First-principles data

compound & space group & system & method & remark & result \\
\hline
tetragonal ScRh₂NiB & #123 & v_B×, periodic cell with 30 atoms & r²SCAN & - & mean radial displacement of the defect's first coordination shell (positive outward) -0.088 Å; maximum displacement of a host atom from its unrelaxed position 0.185 Å \\
tetragonal Sr₂Au₃ZnGa₄ & #115 & Au_Zn×, periodic cell with 40 atoms & r²SCAN & - & mean radial displacement of the defect's first coordination shell (positive outward) 0.011 Å; maximum displacement of a host atom from its unrelaxed position 0.049 Å \\
Ba2FeNbO6 & Fm-3m & neutral Fe vacancy, 40-atom cell & r²SCAN & not the ground state & mean radial displacement of the defect's first coordination shell (positive outward) 0.116 Å; maximum displacement of a host atom from its unrelaxed position 0.116 Å \\
Ca2Ir2GeSi & P4mm & neutral Ir-on-Ge antisite, 24-atom cell & r²SCAN & - & mean radial displacement of the defect's first coordination shell (positive outward) 0.000 Å; maximum displacement of a host atom from its unrelaxed position 0.132 Å \\
monoclinic Co₂PdNi₆ & #12 & Co_Pd×, periodic cell with 36 atoms & r²SCAN & - & mean radial displacement of the defect's first coordination shell (positive outward) -0.059 Å; maximum displacement of a host atom from its unrelaxed position 0.071 Å \\
rhombohedral Nb₄MoS₁₀ & #160 & v_S× (site 5 of 10), periodic cell with 45 atoms & r²SCAN+D3(BJ) & - & mean radial displacement of the defect's first coordination shell (positive outward) 0.186 Å; maximum displacement of a host atom from its unrelaxed position 0.518 Å \\
Co2PtNi & P4/mmm & neutral Co-on-Pt antisite, 32-atom cell & r²SCAN & - & mean radial displacement of the defect's first coordination shell (positive outward) -0.056 Å; maximum displacement of a host atom from its unrelaxed position 0.069 Å \\
triclinic Hf₆C₃N₂O & #2 & v_Hf× (next to 3 C and 3 N), periodic cell with 36 atoms & r²SCAN & - & mean radial displacement of the defect's first coordination shell (positive outward) 0.099 Å; maximum displacement of a host atom from its unrelaxed position 0.131 Å \\
AgCuAl3 & I4mm & neutral Cu-on-Ag antisite, 45-atom cell & r²SCAN & - & mean radial displacement of the defect's first coordination shell (positive outward) -0.053 Å; maximum displacement of a host atom from its unrelaxed position 0.062 Å \\
tetragonal Cu₆TaVTe₈ & #115 & Ta_Te× (next to 3 Cu and 1 Ta), periodic cell with 32 atoms & GGA-PBEsol & - & mean radial displacement of the defect's first coordination shell (positive outward) -0.177 Å; maximum displacement of a host atom from its unrelaxed position 0.226 Å \\
Ca3Mg7Zn2 & C2/m & neutral Mg vacancy (6-fold site), 36-atom cell & GGA-PBEsol & - & mean radial displacement of the defect's first coordination shell (positive outward) -0.031 Å; maximum displacement of a host atom from its unrelaxed position 0.042 Å \\
rhombohedral SrCoGe₂ & #166 & v_Co×, periodic cell with 32 atoms & r²SCAN & - & mean radial displacement of the defect's first coordination shell (positive outward) 0.020 Å; maximum displacement of a host atom from its unrelaxed position 0.062 Å \\
monoclinic MgCd₄ZnS₆ & #6 & v_Cd× (site 2 of 4), periodic cell with 24 atoms & r²SCAN & - & mean radial displacement of the defect's first coordination shell (positive outward) -0.023 Å; maximum displacement of a host atom from its unrelaxed position 0.079 Å \\
LaRuIn & P31m & neutral In-on-Ru antisite (next to 6 In and 3 La), 27-atom cell & r²SCAN & - & mean radial displacement of the defect's first coordination shell (positive outward) 0.111 Å; maximum displacement of a host atom from its unrelaxed position 0.344 Å \\
rhombohedral Ga₃AlAs₃Sb & #160 & Sb_As× (site 2 of 6), periodic cell with 48 atoms & r²SCAN & - & mean radial displacement of the defect's first coordination shell (positive outward) 0.129 Å; maximum displacement of a host atom from its unrelaxed position 0.130 Å \\
orthorhombic MnGa₂SbO₈ & #65 & v_Ga×, periodic cell with 24 atoms & r²SCAN & - & mean radial displacement of the defect's first coordination shell (positive outward) 0.100 Å; maximum displacement of a host atom from its unrelaxed position 0.222 Å \\
tetragonal In₂Al₃PAs₄ & #119 & In_Al× (next to 4 As), periodic cell with 30 atoms & r²SCAN & - & mean radial displacement of the defect's first coordination shell (positive outward) 0.146 Å; maximum displacement of a host atom from its unrelaxed position 0.146 Å \\
trigonal PbCd₂STe₂ & #156 & v_Cd× (next to 4 Te), periodic cell with 24 atoms & r²SCAN & - & mean radial displacement of the defect's first coordination shell (positive outward) -0.177 Å; maximum displacement of a host atom from its unrelaxed position 0.249 Å \\
monoclinic InGa₅P₆ & #3 & v_Ga× (site 1 of 3), periodic cell with 24 atoms & r²SCAN & - & mean radial displacement of the defect's first coordination shell (positive outward) -0.061 Å; maximum displacement of a host atom from its unrelaxed position 0.109 Å \\
trigonal ScInAl₆N₈ & #156 & v_N× (site 1 of 8), periodic cell with 64 atoms & r²SCAN & - & mean radial displacement of the defect's first coordination shell (positive outward) 0.004 Å; maximum displacement of a host atom from its unrelaxed position 0.045 Å \\
monoclinic In₃GaAl₄Sb₈ & #6 & Sb_In× (site 2 of 3), periodic cell with 32 atoms & r²SCAN & - & mean radial displacement of the defect's first coordination shell (positive outward) 0.119 Å; maximum displacement of a host atom from its unrelaxed position 0.478 Å \\
tetragonal YScCu & #107 & v_Sc×, periodic cell with 27 atoms & r²SCAN & - & mean radial displacement of the defect's first coordination shell (positive outward) 0.361 Å; maximum displacement of a host atom from its unrelaxed position 2.558 Å \\
orthorhombic Ni₈InSn₂ & #71 & In_Sn×, periodic cell with 33 atoms & r²SCAN & - & mean radial displacement of the defect's first coordination shell (positive outward) 0.009 Å; maximum displacement of a host atom from its unrelaxed position 0.049 Å \\
hexagonal Zr₄AuGaN₂ & #187 & v_Ga×, periodic cell with 32 atoms & r²SCAN & - & mean radial displacement of the defect's first coordination shell (positive outward) -0.016 Å; maximum displacement of a host atom from its unrelaxed position 0.066 Å \\
tetragonal Ti₂VPd₉ & #123 & neutral vanadium antisite on the Ti site, periodic cell with 48 atoms & r²SCAN & - & mean radial displacement of the defect's first coordination shell (positive outward) 0.009 Å; maximum displacement of a host atom from its unrelaxed position 0.028 Å \\
tetragonal Ti₄CoAg & #123 & Ag_Co×, periodic cell with 24 atoms & r²SCAN & - & mean radial displacement of the defect's first coordination shell (positive outward) 0.101 Å; maximum displacement of a host atom from its unrelaxed position 0.105 Å \\
trigonal SnPt₂S₄Se₂ & #156 & v_S× (site 3 of 4), periodic cell with 36 atoms & HSE06+D3 & - & mean radial displacement of the defect's first coordination shell (positive outward) -0.087 Å; maximum displacement of a host atom from its unrelaxed position 1.254 Å \\
monoclinic Ga₅Al₃N₄P₄ & #6 & v_P× (site 3 of 4), periodic cell with 32 atoms & r²SCAN & - & mean radial displacement of the defect's first coordination shell (positive outward) -0.154 Å; maximum displacement of a host atom from its unrelaxed position 0.272 Å \\
monoclinic Hf₄AlGe₇ & #5 & Ge_Al×, periodic cell with 48 atoms & r²SCAN & doubtful: the result may have an error that comes from the set-up or the analysis & mean radial displacement of the defect's first coordination shell (positive outward) 0.017 Å \\
hexagonal SiGe & #187 & v_Ge× (site 1 of 3), periodic cell with 36 atoms & r²SCAN & - & mean radial displacement of the defect's first coordination shell (positive outward) -0.196 Å; maximum displacement of a host atom from its unrelaxed position 0.251 Å \\
tetragonal Nb₂WMo & #123 & v_Mo×, periodic cell with 32 atoms & r²SCAN & - & mean radial displacement of the defect's first coordination shell (positive outward) -0.044 Å; maximum displacement of a host atom from its unrelaxed position 0.044 Å \\
tetragonal Ta₂Ru₃In & #123 & v_In×, periodic cell with 24 atoms & r²SCAN & - & mean radial displacement of the defect's first coordination shell (positive outward) -0.004 Å; maximum displacement of a host atom from its unrelaxed position 0.088 Å \\